Sr$_4$C$_{27}$O$_6$ in #150 | r2SCAN+rVV10 | calculated band-gap energy: 0.00 eV
RhRe in #62, nonmagnetic calculation | r2SCAN meta-GGA | V/N: 14.1 Å³ per atom
Ga$_3$Co$_4$Ta in #59 | r2SCAN meta-GGA | largest site-resolved magnetic moment: 0.90 Bohr magnetons | J$_s$: 0.31 T | abs(P(E$_F$)): 20 % | energy change from FM to the most stable non-FM ordering: 15 meV per magnetic atom
Al$_3$YS$_6$ in #163 | an estimate of Ce³⁺'s light (r2SCAN+U ΔSCF and a learned potential's force constants, scaled to measurement) | estimated E$_{em}$ (Ce³⁺, 5d→4f): 2.80 eV
V$_6$FeCoN$_8$ in #156 | r2SCAN meta-GGA (remark: the magnetic order is undecided) | largest site-resolved magnetic moment: 2.70 Bohr magnetons | J$_s$: 0.27 T | abs(P(E$_F$)): 8 % | energy change from FM to the most stable non-FM ordering: 0.0 meV per magnetic atom
AlGeTe in #166 | r2SCAN+rVV10 | modulus of rigidity (G): 20 GPa | Young's modulus: 49 GPa
Pt$_4$Re$_3$ in #176, (11$\bar{2}$0)-oriented surface | r2SCAN meta-GGA | WF: 4.88 eV
VHfP in #62, (2 1 0)-oriented surface | r2SCAN meta-GGA | WF: 4.00 eV
D019 GaFe$_3$ in #194 | r2SCAN meta-GGA | magnetic moment per atom: 1.84 μ_B/atom
Bi$_{35}$In$_{35}$CdO in #6 | r2SCAN+rVV10 | magnetic moment per atom: 0.00 μ_B/atom
NbAg$_3$Te$_4$ in #215, V$_{Ag}^{0}$, Ag-rich growth conditions | r2SCAN+rVV10 | energy of formation: 0.82 eV
Sc3Ti13C14 in Pm-3m | r2SCAN meta-GGA | ρ: 4.56 g/cm3 | signed distance to the hull of all other phases (positive above): 69 meV/atom | cohesive energy (E$_{coh}$): 6.84 eV/atom | N(E$_F$): 0.27 per eV per atom
Cs2GeSb2 in Ibam | r2SCAN+rVV10 | magnetic moment per atom: 0.00 μ_B/atom
TiGe$_2$O$_6$ in #150 | HSE06 hybrid DFT | calculated minimum direct band gap: 4.32 eV | ρ: 5.61 g/cm3
Li15CuNi4(PO4)8 in P1 | r2SCAN+U | ρ: 2.98 g/cm3 | signed distance to the hull of all other phases (positive above): 43 meV/atom
AuPt$_7$Ni$_{24}$Ge$_{30}$SiB in #1 | r2SCAN meta-GGA | ρ: 9.62 g/cm3 | signed distance to the hull of all other phases (positive above): 39 meV/atom | cohesive energy (E$_{coh}$): 4.68 eV/atom | N(E$_F$): 0.30 per eV per atom